DFT results

With HSE06, we obtain for interstitial tungsten in monoclinic ZrO2 (P21/c, #14) a distance from the W atom to its nearest neighbour, O (charge +6) of 1.87 Å, a distance from the W atom to its nearest neighbour, O (charge +5) of 1.90 Å, a distance from the W atom to its nearest neighbour, O (charge +4) of 1.86 Å, a distance from the W atom to its nearest neighbour, O (charge +3) of 2.04 Å, a distance from the W atom to its nearest neighbour, O (charge +2) of 2.05 Å and a distance from the W atom to its nearest neighbour, O (charge +1) of 2.08 Å.
Calculations on a tungsten atom occupying a zirconium lattice site in monoclinic HfZrO4 (P21, #4) (alloy with an ordered atomic arrangement) with HSE06 yield a distance from the W atom to its nearest neighbour, O (charge +2) of 1.81 Å, a displacement of the W atom from the lattice site (charge +2) of 0.04 Å, a distance from the W atom to its nearest neighbour, O (charge +1) of 1.93 Å, a displacement of the W atom from the lattice site (charge +1) of 0.04 Å, a distance from the W atom to its nearest neighbour, O (charge 0) of 2.03 Å and a displacement of the W atom from the lattice site (charge 0) of 0.06 Å.